DFT results

| crystal | system | theory | remark | result |
|---|---|---|---|---|
| gas-phase dissociation Te(iPr) → Te + iPr | - | CCSD(T)//ωB97X-D3(BJ) | not checked against measurements; a structure keeps a stray imaginary mode | dissociation energy at 0 K 2.05 eV |
| one Cs atom on free-standing graphene with a four-atom hole (one C and its three neighbours) whose 6 rim atoms each carry one H | - | r2SCAN+rVV10 | not checked against measurements | Eb for penetration through the sheet, from the landing site 3.24 eV |
| slab model of the orthorhombic Pca21 HfO₂ (101) surface (free-standing, 8 cation layers) | polar axis c, in-plane lattice relaxed, with areas as cut, with 1 × (OH⁻ added on the positive face and H⁺ added on the negative face) per 36 Å² cell | PBEsol on r2SCAN+rVV10 geometries | not checked against measurements | surface energy (mean of both faces, relative to the crystal and free H2O at 0 K) 1.2 J/m²; ΔE vs. bulk m-phase (P21/c) and free H₂O at 0 K 390.3 meV per cation; energy of the parent bulk crystal relative to the bulk monoclinic (P21/c) phase 60.0 meV per cation |
| hydrogen-terminated silicon (100)-(2×1) with one hydrogen atom at each end of every dimer | band of the Si-H stretch of SiH bonded to three Si (one mode per cell) at the reacting site before the step Si-H* + Si(nPr)(OMe)3 → Si-Si(nPr)(OMe)2* + MeOH, 1.2 nm² cell | PBEsol | not checked against measurements | IIR per cell (E ⊥ surface) 13 km/mol |
| amorphous gallium-zinc oxide (1:1 Ga:Zn) | Zn atom (neighbours O at 1.80, 1.88 and 1.98 Å; nearest metal Zn at 2.71 Å; 2.51 Å from the defect) at an O vacancy (charge +2; the missing O was bonded to 2 Ga and 2 Zn; nearest metals Ga at 1.8 Å, Ga at 2.4 Å, Zn at 2.5 Å, Zn at 2.8 Å and Zn at 2.8 Å) | r2SCAN | such values missed their lab check; a learned potential made the glass; includes a lasting rearrangement of the glass | ⁶⁷Zn quadrupolar coupling constant C_Q 55.6 MHz; η (EFG) 0.48 |
| the gas-phase reaction SbBr → Sb + Br | - | CCSD(T)//PBE0-D3(BJ) | - | enthalpy of bond dissociation at 298 K 242.3 kJ/mol |
| polar orthorhombic (Pca21) ZrO2 with Mg on 3.12% of the cation sites and compensating vacancies on 1.56% of the O sites | (001) film at +1% biaxial strain, one quasi-random Zr31MgO63 cell, uniform polarization reversal through the tetragonal structure | r2SCAN+rVV10 | this method missed its lab check; real films switch at far lower fields | forward-switching intrinsic Ec, from the steepest gradient of the energy–polarization path 8.5 MV/cm; intrinsic coercive field from the maximum slope of the switching path, backward 6.8 MV/cm |
| the gas-phase dissociative ionization e⁻ + In(tBu)3 → In(tBu)2 + tBu⁺ + 2 e⁻ | - | PBE0-D3(BJ)//ωB97X-D3(BJ) | not checked against measurements | thermodynamic threshold energy at 0 K 8.63 eV |
| gaseous Zr(vinyl)(OMe)2 | name: dimethoxo(vinyl)zirconium | ωB97M-V//ωB97X-D3(BJ) | not checked against measurements; a ground state's spin is unsure | adiabatic electron affinity (anion optimises to a rearranged structure) 0.17 eV |
| diamond-cubic germanium | Au in an interstitial position (Auᵢ), charge +1, no free-carrier scattering | HSE06 (partly with r2SCAN force constants) + T-matrix and Boltzmann transport | the same calculation in r2SCAN missed its lab check on dopants that give free carriers; rough, as it's largely extrapolated to long waves; rough, as an atom is too loosely held to be harmonic | κL at room temperature with 1 × 10²¹ defects/cm³ 9.43 W/m-K |
| gas-phase reaction PMe2(OH) → PMe2 + OH | - | r2SCAN-D4//PBE0-D3(BJ) | not checked against measurements | enthalpy of bond dissociation at 298 K 384.7 kJ/mol |
| Ni in place of one Si atom 4.9 Å below the Ni/Si-terminated NiSi(111) surface | axes b < a < c | RPBE on rescaled rev-vdW-DF2 geometries | the same calculation in rev-vdW-DF2 missed its lab check on pure metals | ΔE_subst with ferromagnetic Ni(s) as source and Si(s) as sink 1.31 eV |